Computed values

Zr4CuGe (P4/mcc) by DFT-r2SCAN -> line resistivity at 8 nm linewidth and 300 K (square cross-section, r2SCAN) 71.0 uOhm cm
LaAg2Zn3 (P6/mmm) by DFT-r2SCAN -> line resistivity at 8 nm linewidth and 300 K (square cross-section, r2SCAN) 34.7 uOhm cm
BaCu₂Al₃ (P6/mmm) by DFT-r2SCAN -> line resistivity at 8 nm linewidth and 300 K (square cross-section, r2SCAN) 22.4 uOhm cm
YRuB₂ (Pnma) by DFT-r2SCAN -> line resistivity at 8 nm linewidth and 300 K (square cross-section, r2SCAN) 218.2 uOhm cm